First-principles data

At the r2SCAN meta-GGA level, barium hafnium sulfide (R-3c) shows a hole mass (in the ab plane) of 1.3 m_e and a hole mass (along c) of 1.3 m_e. According to r²SCAN+rVV10, Rb2Y2ZrS6 (rubidium yttrium zirconium sulfide) (C2/m) has a hole mass (along b) of 0.58 m_e, a hole mass (along a) of 0.61 m_e and a hole mass (normal to the ab plane) of 21 m_e. According to r²SCAN+rVV10, Tl3Y2NpTe6 (C2/m) has a hole mass (at 2° from the normal to the ab plane) of 0.21 m_e, a hole mass (along b) of 0.35 m_e and a hole mass (at 2° from a) of 0.36 m_e. At the r²SCAN+rVV10 level, C4H8N2O5 (Pnma) shows a hole mass (along c) of 5.2 m_e and a hole mass (along a) of 13 m_e. According to r²SCAN+rVV10, LiAu(IO3)4 (P-1) has a hole mass (at 16° from a) of 1.7 m_e, a hole mass (at 13° from c) of 1.9 m_e and a hole mass (at 11° from the normal to the ac plane) of 4.2 m_e. According to r²SCAN+U+rVV10, CsMn2Br6 (cesium manganese bromide) (C2/m) has a hole mass (at 24° from the normal to the bc plane) of 2.7 m_e, a hole mass (along b) of 9.7 m_e and a hole mass (at 16° from [10−1]) of 17 m_e. At the r²SCAN+rVV10 level, C28H22Cl2CuN6O2S2 (P-1) shows a hole mass (at 8° from a) of 3.8 m_e and a hole mass (at 10° from b) of 9.1 m_e. At the r2SCAN meta-GGA level, CaCoOS (P63mc) shows a hole mass (in the ab plane) of 5.0 m_e and a hole mass (along c) of 11 m_e. According to r2SCAN meta-GGA, Li3P7 (P212121) has a hole mass (along a) of 1.1 m_e, a hole mass (along c) of 2.5 m_e and a hole mass (along b) of 3.0 m_e. According to r2SCAN meta-GGA, CsTl2GaF6 (cesium thallium gallium fluoride) (R-3m) has a hole mass (in the ab plane) of 1.8 m_e. At the r2SCAN meta-GGA level, Ba2Hg(BO3)2 (C2/m) shows a hole mass (along b) of 0.55 m_e and a hole mass (along c) of 3.6 m_e. According to r²SCAN+U+rVV10, K4VCl6 (potassium vanadium chloride) (P4/mnc) has a hole mass (along c) of 34 m_e. At the r2SCAN meta-GGA level, SrCdB2O5 (C2/c) shows a hole mass (along b) of 3.1 m_e, a hole mass (at 3° from c) of 5.8 m_e and a hole mass (at 3° from the normal to the bc plane) of 32 m_e. According to r²SCAN+U, SrCr2F6 (strontium chromium fluoride) (C2/m) has a hole mass (at 17° from [10−1]) of 28 m_e. At the r²SCAN+rVV10 level, AgIrBr4 (C2/m) shows a hole mass (along b) of 0.55 m_e, a hole mass (at 2° from the normal to the ab plane) of 0.99 m_e and a hole mass (at 2° from a) of 3.5 m_e. At the r²SCAN+rVV10 level, Ca4O3(OH)2 (P-3m1) shows a hole mass (in the ab plane) of 1.7 m_e and a hole mass (along c) of 38 m_e.